{"compound": "m-zirconia", "system": "N-for-O substitution neighboring a Sc-for-Zr substitution (N_O–Sc_Zr), charge +1, spin 1/2, on the O site with 3 Zr at a mean 2.09 Å, about C1 symmetry, nucleus: Zr with 7 O at 2.04 to 2.29 Å, 3.11 Å from the atom with the most spin", "method": "DD-PBE0 on HSE06 geometries", "quadrupole coupling eQVzz/h of ⁹¹Zr [MHz]": -36.1, "net spin on the atom (in its Voronoi cell) [electrons]": 0.012}
{"compound": "HfZrO4", "space_group": "Pc", "system": "La on Hf's site next to Mg on Hf's site, polar orthorhombic phase, Hf and Zr in alternate (001) planes, charge 0, spin 1/2, about C1 symmetry, nucleus: Zr with 7 O at 2.05 to 2.27 Å, 2.09 Å from the atom with the most spin", "method": "r2SCAN on HSE06 geometries", "remark": "a lower, rearranged state exists", "quadrupole coupling eQVzz/h of ⁹¹Zr [MHz]": 25.3, "net spin on the atom (in its Voronoi cell) [electrons]": -0.013}